1. Cd3Be4S6Se (R3m): HSE06 computed bandgap energy 2.87 eV
2. AsSeBr (R3m): HSE06+D3(BJ) computed bandgap energy 1.54 eV
3. gold lanthanum oxide (AuLaO2) (R-3m): LDA computed bandgap energy 2.43 eV
4. cesium lead fluoride (Cs2PbF6) (P-3m1), at 1.5 GPa: PBE0 computed bandgap energy 6.74 eV